Simulation summary

r²SCAN predicts that Hf5Fe4Al [P4/mmm, no. 123] (remark: doubtful) has a ΔEf of -0.18 eV atom⁻¹.

r2SCAN-L predicts that NiCo2TiO6 [R3, no. 146] (remark: doubtful: it includes the strain energy of another functional's geometry) has a ΔEf of -1.79 eV atom⁻¹.

PET-OMat-S (machine-learned potential) gives PdAu2Zn2 [R-3m, no. 166] a ΔEf of -0.32 eV atom⁻¹.

r2SCAN+SOC predicts that PdInSn4 [P4/mmm] has a ΔEf of -0.07 eV atom⁻¹.

GGA-PBEsol gives Ni4Cu5In3 [P3m1, no. 156] a ΔEf of -0.02 eV atom⁻¹.

BLYP predicts that WCu [Pmma, no. 51] has a ΔEf of 0.33 eV atom⁻¹.

RPA@r2SCAN predicts that SrHOCl [C2/m, no. 12] has a ΔEf of -2.34 eV atom⁻¹.

PET-OMat-S (machine-learned potential) predicts that Nb4LiAlC2 [P-6m2] has a ΔEf of -0.33 eV atom⁻¹.

r²SCAN gives ZrMoCN [P3m1, no. 156] a ΔEf of -0.50 eV atom⁻¹.

HSE gives Fe2Ru5Si [Pbam, no. 55] (remark: not the ground state) a ΔEf of -0.16 eV atom⁻¹.

r2SCAN+rVV10 predicts that Hf6RhPb2 [P-62m] (remark: doubtful: it includes the strain energy of another functional's geometry) has a ΔEf of -0.32 eV atom⁻¹.

r²SCAN predicts that Mg2LuSbO6 [R3, no. 146] has a ΔEf of -2.81 eV atom⁻¹.